{"compound": "Ti2Mo4ZnGeC4", "space_group": "P-6m2", "method": "r2SCAN", "shear modulus [GPa]": 110, "Young modulus [GPa]": 285}
{"compound": "Ti3S", "space_group": "P4/nmm", "method": "PBEsol", "shear modulus [GPa]": 56, "Young modulus [GPa]": 146}
{"compound": "InBiS2", "space_group": "P2_1/m", "method": "r²SCAN+rVV10", "shear modulus [GPa]": 16, "Young modulus [GPa]": 43}
{"compound": "ThGeO", "space_group": "I41/amd", "method": "r2SCAN", "shear modulus [GPa]": 60, "Young modulus [GPa]": 157}